{"formula": "Ti3NbMoGa3", "sg": "P4mm", "xc": "optB86b-vdW", "remark": "doubtful: it includes the strain energy of another functional's geometry", "formation energy [eV atom⁻¹]": -0.2}
{"formula": "tetragonal YAu2Ga2", "sg": "#139", "xc": "PBEsol", "formation energy [eV atom⁻¹]": -0.6}
{"formula": "BiGaSO6", "sg": "P312", "xc": "PBEsol", "formation energy [eV atom⁻¹]": -1.3}
{"formula": "hexagonal MgTa3B8", "sg": "#191", "xc": "rev-vdW-DF2", "remark": "doubtful: it includes the strain energy of another functional's geometry", "formation energy [eV atom⁻¹]": -0.6}
{"formula": "monoclinic Ca4LaY3Zn4", "sg": "#8", "xc": "vdW-DF3-opt2", "remark": "doubtful: it includes the strain energy of another functional's geometry", "formation energy [eV atom⁻¹]": -0.2}
{"formula": "Cu2HgBr2ClI", "sg": "P1", "xc": "r2SCAN", "formation energy [eV atom⁻¹]": -0.5}
{"formula": "tetragonal ordered SrS0.8Te0.2", "sg": "#87", "xc": "PET-MAD-S 1.6 (machine-learned potential)", "formation energy [eV atom⁻¹]": -2.4}
{"formula": "tetragonal ordered In0.25Al0.75Sb", "sg": "#121", "xc": "PBEsol", "formation energy [eV atom⁻¹]": -0.1}
{"formula": "cubic BeTe", "sg": "#216", "xc": "RPA@r2SCAN", "formation energy [eV atom⁻¹]": -0.6}
{"formula": "tetragonal ScRuRh2B", "sg": "#123", "xc": "r2SCAN", "formation energy [eV atom⁻¹]": -0.7}
{"formula": "trigonal VMo2", "sg": "#164", "xc": "PET-OMat-S (machine-learned potential)", "formation energy [eV atom⁻¹]": -0.1}
{"formula": "Lu6Pb3O2", "sg": "I4/mmm", "xc": "r2SCAN", "formation energy [eV atom⁻¹]": -1.5}
{"formula": "rhombohedral MgLu2SiO6", "sg": "#148", "xc": "MACE-MPA-0 (machine-learned potential)", "formation energy [eV atom⁻¹]": -3.3}
{"formula": "hexagonal SrPdCu4", "sg": "#187", "xc": "SCAN+rVV10", "formation energy [eV atom⁻¹]": -0.2}
{"formula": "LiNa2BN2", "sg": "I4/mmm", "xc": "WC", "formation energy [eV atom⁻¹]": -0.4}
{"formula": "K2Li2SeTe", "sg": "P4mm", "xc": "PET-OMAD-S (machine-learned potential)", "formation energy [eV atom⁻¹]": -1.1}
{"formula": "rhombohedral ZnHfO3", "sg": "#161", "xc": "vdW-DF-C09", "remark": "doubtful: it includes the strain energy of another functional's geometry", "formation energy [eV atom⁻¹]": -3.0}
{"formula": "Na3Ag2F4Br", "sg": "Cm", "xc": "r2SCAN", "formation energy [eV atom⁻¹]": -2.0}
{"formula": "Li2Na2ZrS3Se", "sg": "P1", "xc": "SCAN", "remark": "doubtful: it includes the strain energy of another functional's geometry", "formation energy [eV atom⁻¹]": -1.4}
{"formula": "rhombohedral MgAcGeBr", "sg": "#166", "xc": "rVV10", "formation energy [eV atom⁻¹]": -1.2}
{"formula": "trigonal CaScCu2Ge2", "sg": "#164", "xc": "LDA", "formation energy [eV atom⁻¹]": -0.6}
{"formula": "rhombohedral Sc2In2S", "sg": "#166", "xc": "r2SCAN", "formation energy [eV atom⁻¹]": -1.0}
{"formula": "AgSbS", "sg": "Pmn21", "xc": "r2SCAN", "formation energy [eV atom⁻¹]": -0.1}
{"formula": "TiMoN", "sg": "P4/mmm", "xc": "HSE06", "remark": "doubtful: it includes the strain energy of another functional's geometry", "formation energy [eV atom⁻¹]": -0.9}
{"formula": "Na4OBrI", "sg": "I4mm", "xc": "LDA", "remark": "doubtful: it includes the strain energy of another functional's geometry", "formation energy [eV atom⁻¹]": -1.6}
{"formula": "rhombohedral AgIn2", "sg": "#166", "xc": "r2SCAN", "formation energy [eV atom⁻¹]": 0.1}
{"formula": "tetragonal Cu2ZnO4", "sg": "#141", "xc": "PBEsol", "formation energy [eV atom⁻¹]": -0.8}
{"formula": "Zr2TiGa", "sg": "P4/mmm", "xc": "PBEsol", "formation energy [eV atom⁻¹]": -0.4}
{"formula": "cubic CaPd7", "sg": "#225", "xc": "r2SCAN", "formation energy [eV atom⁻¹]": -0.3}
{"formula": "trigonal ZrSn2S3Se3", "sg": "#156", "xc": "rVV10", "formation energy [eV atom⁻¹]": -0.8}
{"formula": "monoclinic ordered In0.25Al0.75P0.5As0.5", "sg": "#8", "xc": "GAM", "formation energy [eV atom⁻¹]": 0.1}
{"formula": "Ba2SrGa2", "sg": "P-3m1", "xc": "AM05", "formation energy [eV atom⁻¹]": -0.2}